DFT results

HSE gives the hexagonal-diamond Ge (10-10) surface (film thickness: 6.9 Å, termination: H) a computed band gap of 1.56 eV. PBEsol+D3(BJ) gives the MgO₃Si (11-20) surface [R3c] (4.8 Å thin film) a computed band gap of 3.40 eV. In the lab, bulk MgO3Si (enstatite, Pbca) shows a band gap of 8.8 eV (300 K, normal-incidence specular reflectance). GGA-PBE predicts that NiZnSn8 [C222] has a cell length a of 6.461 angstrom, a b-axis lattice constant of 11.87 angstrom, a lattice constant c of 6.479 angstrom, a crystallographic density D_x of 7.174 g cm⁻³, an average nearest-neighbor distance ⟨d_NN⟩ of 2.758 angstrom and a minimum interatomic distance of 2.737 angstrom. GGA-PBEsol gives the (10-10) surface of wurtzite SiGe [P63mc] (10.1 Å film, hydrogen-capped) an IP of 4.38 eV. GGA-PBE predicts that As substituting for Se in a sheet of TaSe2 (1 in 24) has a cell length a of 3.470 angstrom, a height difference Δz between the highest and lowest atoms of 3.481 angstrom, an average distance from the impurity site to the 3 nearest atoms of 2.592 angstrom and a relative change in area per atom of -0.017 %. PBE+D3(BJ) predicts that the neutral point defect Se_S in SSeTi [P-3m1] (24-atom supercell) has an average outward breathing displacement of the defect's nearest neighbours of 0.037 angstrom and a maximum displacement of a host atom from its unrelaxed position of 0.039 angstrom. GGA-PBEsol predicts that the Al₆As₂P₃Sb (100) surface [C2] (18.0 Å thin film) has an average nearest-neighbor distance ⟨d_NN⟩ of 2.406 angstrom, a film thickness (nucleus to nucleus) of 16.56 angstrom and a minimum interatomic distance of 2.339 angstrom. GGA-PBEsol gives the B₂InMn₂ (100) surface [Cmmm] (4.3 Å thin film) (remark: doubtful) an average nearest-neighbor distance ⟨d_NN⟩ of 2.032 angstrom, a film thickness (nucleus to nucleus) of 3.072 angstrom and a minimum interatomic distance of 1.696 angstrom. r²SCAN predicts that the GeO₄Sn (010) surface [Cmmm] (13.3 Å thin film) has a surface formation energy of 1.29 J/m². GGA-PBE predicts that Sb substituting for Si in NiSi2 [R-3m] (under -2% of biaxial strain in the (111) plane, 12.5% Sb) has a N(E) within ~0.4 eV of E_F of 0.360 states/eV per atom. rev-vdW-DF2 predicts that a sheet of CuSnO2 [P4mm] (4 layers) has an average nearest-neighbor distance ⟨d_NN⟩ of 2.024 angstrom, a height difference Δz between the highest and lowest atoms of 14.88 angstrom and an avg. interlayer spacing of 4.439 angstrom. PET-OMat-S (machine-learned potential) gives the point defect Sb_Ge in GePt₂Si [Pmc2₁] (on 1 of 8 sublattice sites) a substitution energy of 0.79 eV. GGA-PBEsol gives the Al₂PSb (11-20) surface [R3m] (18.5 Å thin film) an IP of 4.74 eV. SevenNet-0 (machine-learned potential) predicts that the W (111) surface [Im-3m] (22.8 Å thin film) has a surface formation energy of 4.42 J/m². In experiments on W (bcc, Im-3m), the mean surface energy is 2.8 J/m². GGA-PBEsol gives D022 NbAl3 [I4/mmm] a N(E) within ~0.4 eV of E_F of 0.151 states/eV per atom. DFT-LDA gives the (0001) surface of alpha-Ga2O3 [R-3c] (9.0 Å film) an IP of 7.05 eV. r²SCAN predicts that the point defect Cl_Se (site 4 of 5) in Pt₃Se₅Te [P3m1] (5% Cl doping) has a N(E) within ~0.4 eV of E_F of 0.289 states/eV per atom. GGA-PBE gives the (111) surface of PbF2 [Fm-3m] (17.0 Å film) a computed minimum vertical band gap of 4.308 eV. In the lab, bulk PbF2 (cubic, Fm-3m) shows a band gap of 5.0 eV. GGA-PBE gives the PdSe₂ (010) surface [Pa-3] (9.4 Å thin film) a surface formation energy of 0.21 J/m². revPBE+D3(BJ) gives the (110) surface of InN [F-43m] (7.1 Å film) an electron affinity χ of 4.43 eV. Experimentally, InN (P63mc) has an electron affinity of 5.8 eV. GGA-PBE gives PdCoOSe [R3m] an atomic volume of 14.5 Å^3/atom. PET-OMat-S (machine-learned potential) predicts that B₆Mg₂Mn [C2/m] has a min. optical phonon freq. at Γ (imag. as negative) of 213.5 cm^-1. DFT-LDA predicts that the point defect Sn_Sb (next to 2 Al and 2 Ga) in Al₂GaIn₂Sb₅ [Imm2] (20% Sn doping) has a computed E_LUMO − E_HOMO of 0.000 eV. PET-OMat-S+D3(BJ) (machine-learned potential) gives Cd4STe3 [Pmm2] a formation energy of -0.42 eV atom⁻¹. AM05 gives the (110) surface of SrCaN [P2/m] (9.5 Å film) a workfunction of 0.74 eV. MACE-MPA-0 (machine-learned potential) predicts that the point defect In_Ba in cubic BaO₃Zr (on 1 of 7 sublattice sites) has a substitution energy of 4.83 eV. GGA-PBE predicts that the Al (001) surface [Fm-3m] (12.1 Å thin film) has a workfunction of 4.21 eV. Experiment gives the (001) surface of Al (Fm-3m) a work function of 4.41 eV (fcc, (001) face). GGA-PBE predicts that Ta2MoCN2 [Amm2] has a computed band gap of 0.00 eV. DFT-LDA gives the delta′-NTi₂ (110) surface [I4₁/amd] (4.4 Å thin film) (remark: doubtful: it includes the strain energy of another functional's geometry) a surface formation energy of 3.32 J/m². r²SCAN predicts that the point defect Zr_Hf in HfMoN₂ [P-6m2] (on 1 of 9 sublattice sites) has a cell length a of 2.949 angstrom, a lattice constant c of 5.806 angstrom, an average distance from the impurity site to the 6 nearest atoms of 2.333 angstrom and a relative change in volume per atom of 0.251 %. GGA-PBEsol predicts that the (11-20) surface of InAl2BP4 [P3m1] (5.6 Å film) has an electron affinity χ of 4.81 eV. GGA-PBEsol predicts that the fcc Cu (111) surface (6.2 Å thin film) has a surface formation energy of 1.64 J/m². Experiment gives Cu (Fm-3m) a mean surface energy of 1.65 J/m² (solid-vapour).